Simulation summary

Li2HfWO6 [C2] (uniaxial strain ∥ [001]: -0.8%) was studied in PBE, where its computed Eg (direct) equals 3.493 eV.
Within PBE, Sn2CO6 [C222] (remark: doubtful: it includes the strain energy of another functional's geometry) is found to have an enthalpy of formation of -0.9 eV atom⁻¹.
Within PBEsol, MgSnPbBr6 [P312] (at a pressure of 8 GPa) is found to have a lowest q = 0 optical phonon frequency ν_opt (minus sign if imaginary) of -28.40 1/cm, a mean clamped-ion dielectric constant of 6.167 and a direction-averaged n(0) of 2.483.
NbTa3 [Cmmm] was studied in WC, where its computed band-gap energy equals 0.0 eV.